Calculated properties

| Formula | System | Theory | Remark | Result |
|---|---|---|---|---|
| a-SiO<sub>2</sub> with OH coverage of 4.1 nm⁻² | surface Si atom (bonded to 3 O, and to O of the adsorbate; 1.7 Å below the adsorbate-free surface's top heavy atom) beside reacted SO2 (inserted into a surface Si-O bond), surface coverage 0.69 nm⁻² | r²SCAN ΔSCF on r²SCAN+rVV10 geometries | its lab check passed, but had no case like this; one small patch, and a learned potential made the glass; the surface is metastable, as it has a lower form; other products may be lower | Si 2p3/2 core-electron binding energy (CEBE) from the adsorbate-free substrate's vacuum level on a scale anchored to one measured line 109.10 eV; Si 2p3/2 CLS relative to the substrate component 0.24 eV; initial-state term of ΔE<sub>B</sub>(Si 2p3/2) relative to the substrate line 0.12 eV; Si 2p3/2 XPS shift due to final-state effects, measured from the substrate's own peak 0.12 eV |
| bare CoSi2(111), ending in a Si-Co-Si trilayer | surface Si atom (bonded to 3 Co, and to N of the adsorbate; 0.2 Å above the adsorbate-free surface's top heavy atom) beside intact adsorbed SiH2(NHtBu)2, coverage 0.91 per nm² | RPBE ΔSCF on r²SCAN+rVV10 geometries | its lab check passed, but had no case like this; at best metastable, as a reacted form is lower | binding energy E<sub>b</sub> of the silicon 2p3/2 level with respect to the Fermi energy after calibration to one experimental line 99.46 eV; Si 2p3/2 CLS relative to the substrate component -0.04 eV |
| bare Si(100), with buckled dimers (p(2×2)) | surface Si atom (bonded to 3 Si, and to N of the adsorbate; 0.4 Å below the adsorbate-free surface's top heavy atom) beside intact adsorbed Co(CO)3(NO), coverage 0.85 per nm² | PBEsol ΔSCF on r²SCAN+rVV10 geometries | its lab check passed, but had no case like this | Si 2p3/2 core-electron binding energy (CEBE) from the adsorbate-free substrate's vacuum level on a scale anchored to one measured line 104.66 eV; Si 2p3/2 CLS relative to the substrate component 0.32 eV |
| TiSi<sub>2</sub>(001) (Strukturbericht C54, clean surface) | surface Si atom (bonded to 2 Si and 3 Ti, and to N of the adsorbate; 0.1 Å below the adsorbate-free surface's top heavy atom; one of 2 alike) beside adsorbed atomic N, surface coverage 0.64 nm⁻² | r²SCAN ΔSCF on r²SCAN+rVV10 geometries | its lab check passed, but had no case like this; the thin slab distorts; the surface is metastable, as it has a lower form | binding energy E<sub>b</sub> of the silicon 2p3/2 level with respect to the Fermi energy after calibration to one experimental line 99.54 eV; Si 2p3/2 CLS relative to the substrate component 0.56 eV; initial-state term of ΔE<sub>B</sub>(Si 2p3/2) relative to the substrate line 0.46 eV; Si 2p3/2 XPS shift due to final-state effects, measured from the substrate's own peak 0.10 eV |
| clean NiSi(010) surface (indexed in Pnma with b as the shortest axis) | surface Si atom (bonded to H, 4 Ni and Si; 0.1 Å above the adsorbate-free surface's top heavy atom) beside reacted HF (split into F (on Si) and H (on Si)), surface coverage 0.89 nm⁻² | PBEsol ΔSCF on r²SCAN+rVV10 geometries | its lab check passed, but had no case like this; the thin slab distorts; the surface is metastable, as it has a lower form; other products may be lower | binding energy E<sub>b</sub> of the silicon 2p3/2 level with respect to the Fermi energy after calibration to one experimental line 99.30 eV; Si 2p3/2 CLS relative to the substrate component -0.47 eV |
| amorphous Si3N4 with 4.3 NH2 and 4.3 NH per nm² | Si atom (bonded to 2 H and I, and to N of the surface) of intact adsorbed SiH2I2, coverage 0.86 per nm² | HSE06 ΔSCF on r²SCAN+rVV10 geometries | its lab check passed, but had no case like this; one small patch, and a learned potential made the glass; the surface is metastable, as it has a lower form; partly dissociated, with a bond stretched by over 18% | Si 2p3/2 core-electron binding energy (CEBE) from the adsorbate-free substrate's vacuum level on a scale anchored to one measured line 105.27 eV; Si 2p3/2 CLS relative to the substrate component 0.00 eV |